H-terminated Si(111) with one H per top-layer Si atom, etch step (*Si)3SiH + Br2(g) → (*Si)2SiHBr + *SiBr (Br2 breaking the Si-Si back bond), 1.15 nm² cell | transition-state theory on RPBE//r²SCAN+rVV10 (remark: r2SCAN+rVV10 missed its lab check on barriers; a lower path may exist) | log10 of the rate per empty site in s⁻¹ for gas-phase reactant at 1 Torr crossing the barrier at 25 °C -18.9 | log10 of the rate per empty site in s⁻¹ for gas-phase reactant at 1 Torr crossing the barrier at 250 °C -9.9 | log10 of the rate per empty site in s⁻¹ for gas-phase reactant at 1 Torr crossing the barrier at 600 °C -4.9
α-cristobalite SiO2(101) with 4.9 single silanols per nm², reaction O-H* + SiH3(NSi2H6) → O-SiH2(NSi2H6)* + H2 (first ligand exchange), 1.63 nm² cell | transition-state theory on r²SCAN+rVV10 (remark: this method missed its lab check on barriers) | log10 reaction rate (s⁻¹ per free site, from the gas, 1 Torr, 100 °C) -12.9 | log10 reaction rate (s⁻¹ per free site, from the gas, 1 Torr, 200 °C) -10.3 | log10 reaction rate (s⁻¹ per free site, from the gas, 1 Torr, 300 °C) -8.5 | log10 reaction rate (s⁻¹ per free site, from the gas, 1 Torr, 400 °C) -7.3 | base-10 logarithm of the forward reaction rate constant (s⁻¹) from the adsorbed complex at 100 °C -7.4 | base-10 logarithm of the forward reaction rate constant (s⁻¹) from the adsorbed complex at 200 °C -3.5